amorphous Si$_3$N$_4$ film surface with NH$_2$ and NH site densities of 4.3 and 4.3 nm⁻², respectively, iodoethane adsorbed, 1.16 nm² surface unit cell
functional: HSE06-D3(BJ)//r²SCAN+rVV10
remark: not checked against measurements; one patch of a glass that a learned potential made; the slab has a lower form
energy change on adsorption of the intact molecule (negative if bound): -0.71 eV

bare Ru(0001) slab, MoO2Cl2 adsorbed on a full inhibitor layer of aniline (bound by aniline → C6H6N* + ½ H2; 1.9 per nm²), less one molecule per cell,, 1.57 nm² surface unit cell
functional: optB88-vdW//r²SCAN+rVV10
remark: not checked against measurements
energy change on adsorption of the intact molecule (negative if bound): -2.60 eV

amorphous SiO$_2$ dried to 1.4 free OH per nm², with strained Si atoms exposed, MoOCl4 adsorbed, 1.45 nm² surface unit cell
functional: optB88-vdW//r²SCAN+rVV10
remark: not checked against measurements; one patch of a glass that a learned potential made; the slab has a lower form
energy change on adsorption of the intact molecule (negative if bound): -0.88 eV

bare W(110), tetrakis(dimethylamido)hafnium adsorbed on a full inhibitor layer of N,N-dimethylaniline (bound by PhNMe2 → C8H10N* + ½ H2; 2.0 per nm²), less one molecule per cell,, 1.48 nm² cell
functional: rev-vdW-DF2//r²SCAN+rVV10
remark: not checked against measurements
energy change on adsorption of the intact molecule (negative if bound): -0.79 eV

bare Cu(111) slab, pyrrole adsorbed, 0.88 nm² surface unit cell
functional: rev-vdW-DF2//r²SCAN+rVV10
remark: this method missed its lab check on desorption
energy change on adsorption of the intact molecule (negative if bound): -0.64 eV

amorphous TiO$_2$ with 4.1 OH/nm², H2 adsorbed on a full inhibitor layer of butylphosphonic acid (bound by BuPO3H2 + OH* → PC4H10O3* + H2O; 3.4 per nm²), 1.46 nm² surface unit cell
functional: rev-vdW-DF2//r²SCAN+rVV10
remark: r2SCAN+rVV10 missed its lab check on layers' densities and losses; one patch of a glass that a learned potential made
energy change on adsorption of the intact molecule (negative if bound): -0.10 eV

amorphous Al$_2$O$_3$ with 7.2 OH/nm², iodoethane adsorbed, 1.11 nm² surface unit cell
functional: optB88-vdW//r²SCAN+rVV10
remark: not checked against measurements; one patch of a glass that a learned potential made; the slab has a lower form
energy change on adsorption of the intact molecule (negative if bound): -0.76 eV

clean TiN (100) facet, (benzene)(1,3-cyclohexadiene)ruthenium adsorbed on a full inhibitor layer of bis(dimethylamino)dimethylsilane (bound by SiMe2(NMe2)2 → SiC4H12N* + C2H6N*; 1.1 per nm²), less one molecule per cell,, 1.78 nm² surface unit cell
functional: optB88-vdW//r²SCAN+rVV10
remark: not checked against measurements
energy change on adsorption of the intact molecule (negative if bound): -1.05 eV

bare Co(0001) slab, (ethylcyclopentadienyl)(pyrrolyl)ruthenium adsorbed, 0.84 nm² surface unit cell
functional: r²SCAN+rVV10
remark: crowded by its periodic images; the adsorbed molecule has a nearly broken bond
energy change on adsorption of the intact molecule (negative if bound): -2.86 eV

Cu$_2$O(100) surface bearing 5.6 bridging OH groups per nm², representing the native oxide of copper, trichloro(cyclopentadienyl)hafnium adsorbed, 1.43 nm² surface unit cell
functional: rev-vdW-DF2//r²SCAN+rVV10
remark: not checked against measurements; includes a rearrangement of the surface
energy change on adsorption of the intact molecule (negative if bound): -1.06 eV

bare Mo(110), tetrakis(dimethylamido)hafnium adsorbed on a full inhibitor layer of pyridine (bound by pyridine → C5H4N* + ½ H2; 4.6 per nm²), less one molecule per cell,, 1.54 nm² cell
functional: rev-vdW-DF2//r²SCAN+rVV10
remark: not checked against measurements
energy change on adsorption of the intact molecule (negative if bound): -0.54 eV

amorphous HfO2 with 6.7 OH per nm², (cyclopentadienyl)tris(dimethylamido)hafnium adsorbed on a full inhibitor layer of butylphosphonic acid (bound by BuPO3H2 + OH* → PC4H10O3* + H2O; 3.3 per nm²), less one molecule per cell,, 1.19 nm² cell
functional: optB88-vdW//r²SCAN+rVV10
remark: not checked against measurements; one patch of a glass that a learned potential made
energy change on adsorption of the intact molecule (negative if bound): -1.50 eV